Calculated properties

Task: estimate the r2SCAN+rVV10 result for NASICON-type NaZr₂(PO₄)₃.
Answer: bulk modulus K 95 GPa